First-principles data

HSE06 hybrid DFT run on TiCr₂Ag₉ (space group #123), constrained to the TiCr₂Pt₉ lattice finished: total magnetic moment per atom = 0.96 μB/atom
revTPSS run on OsRuRh8 (space group P2/m), -3% biaxial strain in the (100) plane (remark: doubtful: the average over energy may be far from the value at the Fermi level itself, and can even change the other way) finished: mean density of states in a window of roughly ±0.2 eV centred on EF = 1.107 states/eV per atom
DFT (PBEsol) run on CaLi₄P₂ (space group #166) finished: theoretical smallest direct gap = 2.016 eV
HSE06 hybrid DFT run on LuWO₄ (space group #65) finished: mean density of states in a window of roughly ±0.2 eV centred on EF = 0.345 states/eV per atom